Simulation summary

beta-Sn3N4 in P63/m, (0001) surface, 3.4 Å film; DFT-PBE; surface energy 0.77 J/m²
ZrSiC2 in P63mc, (11-20) surface, 4.9 Å film; DFT-PBEsol (remark: doubtful: the cells may differ in a second way, such as a distortion that only some of them made, so their differences needn't come from the stated change); surface energy 1.62 J/m²